r²SCAN-D4//ωB97X-D3(BJ) predicts that the removal of OH from gaseous LaI₂(OH) to leave LaI₂ (remark: not checked against measurements) has a ΔE_diss(0 K) of 5.39 eV.